Calculated properties

The (100) surface of Sb4SeTe5 [Imm2] (8.7 Å film) was studied in HSE06 hybrid DFT (remark: doubtful: it includes the strain energy of another functional's geometry), where its surface energy equals 0.0 J/m2.

Pt_As⁰ (site 2 of 2) in CaPtAs [No. 187] (36-atom cell) was studied in HISS (remark: doubtful), where its density of states within about 0.4 eV of the Fermi level equals 0.329 states/eV per atom.

Within r2SCAN+rVV10, N substituting for O (site 3 of 5) in MgCrO4 [C2/m] (1 in 32) is found to have a substitution energy of 4.8 eV.

Ti2CoCu [Fm-3m] was studied in r2SCAN meta-GGA, where its lattice constant a equals 6.003 Å, its density equals 6.702 g/cm³, its mean distance to the nearest neighbour equals 2.599 Å and its shortest distance between two atoms equals 2.599 Å.

Within DFT (PBEsol), MnCoPd2Ni8 [No. 2] is found to have a mean distance from Mn to its 12 nearest neighbours of 2.539 Å.

Va_Ga⁰ in VFeCoGa [No. 216] (32-atom cell, from the pure elements) was studied in MACE-MPA-0 (machine-learned potential), where its defect formation energy equals 2.5 eV.

Sb_Co⁰ in inverse Heusler Mn2CoSb (32-atom cell, from the pure elements) was studied in DFT (PBEsol) (remark: doubtful), where its defect formation energy equals 4.2 eV.

Within HSE12, a (100)-oriented InAlAsSb surface [No. 31] (6.5 Å film) is found to have a calculated band gap of 1.6 eV.

Within r2SCAN+rVV10, Ni_Mn⁰ in Ac2MnNiO6 [No. 12] (40-atom cell, from the pure elements) is found to have a defect formation energy of 3.7 eV.

A two-dimensional (2D) nanosheet of Zr3S5Te [No. 157] (3 layers) was studied in HSE06+D3, where its cleavage energy equals 0.2 J/m2.

Within PET-OMAD-S (machine-learned potential), W3SiGe5 [No. 5] is found to have a bulk modulus of 192 GPa.

Within HSE06 hybrid DFT, Zn_Ga (site 2 of 2) in Ga4Al3Sb7 [No. 146] (1 in 8) (remark: doubtful: it includes the strain energy of another functional's geometry) is found to have a substitution energy of 0.8 eV.

Sn_In (site 1 of 5) in In5AlN4As2 [No. 156] (1 in 15) was studied in r2SCAN meta-GGA, where its substitution energy equals 0.6 eV.

Within DFT (PBEsol), a two-dimensional (2D) nanosheet of In2S2Se is found to have an ionization energy of 6.5 eV.

Vac_Y⁰ (next to 8 Pt, 2 Sc and 4 Y) in Y5ScPt6 [No. 12] (24-atom cell) was studied in DFT (PBEsol), where its density of states within about 0.4 eV of the Fermi level equals 0.575 states/eV per atom.

Within r2SCAN meta-GGA, Zr_Lu (site 2 of 2) in Lu2TaNbO8 [No. 3] (1 in 4) is found to have a net spin moment of the cell of 1 μB and a largest spin moment on one atom of 0.202 μB.

Within vdW-DF, Lu_V in Ba3V2O8 [No. 166] (1 in 4) is found to have a calculated gap between filled and empty levels of 0.069 eV.

Cd_Tl in TlGeVCl6 [No. 149] (25% Cd) was studied in DFT (PBEsol) (remark: doubtful: a label or description may not fit the structure that was computed), where its mean distance from the doped site to its 6 nearest neighbours equals 2.982 Å.

Within HSE06 hybrid DFT, the (010) surface of BaSrCrO4 [P21/m] (14.4 Å film) is found to have a mean distance to the nearest neighbour of 1.977 Å, a distance between the film's outermost nuclei of 14.03 Å and a shortest distance between two atoms of 1.725 Å.

a (11-20)-oriented Au2Sb surface [No. 194] (8.3 Å film) was studied in DFT (PBEsol), where its calculated band gap equals 0.0 eV.

Ba2Mg17 [No. 166] was studied in mBEEF, where its density of states within about 0.4 eV of the Fermi level equals 0.483 states/eV per atom.

Within HSEsol, a (001)-oriented KCl3 surface [No. 2] (7.6 Å film) is found to have an electron affinity of 3.8 eV.

Within r2SCAN-L, 4Hb-TaS2 [No. 194] is found to have a density of states within about 0.4 eV of the Fermi level of 0.528 states/eV per atom.

a (100)-oriented EuFeO3 surface [No. 62] (10.7 Å film) was studied in DFT (PBEsol) (remark: not the ground state), where its work function equals 4.8 eV.